When CH3CH2I adsorbed on Ru(0001) precovered with 1.9 (EtCp) per nm² (1.59 nm² cell) is calculated with rev-vdW-DF2, the shortest interfacial I–Ru bond, adsorbate I to surface Ru is 2.71 angstrom, the longest C-H bond length in the adsorbate is 1.11 angstrom, the d_C–C of the adsorbed species is 1.50 angstrom and the d(C–I) in the adsorbate is 2.34 angstrom.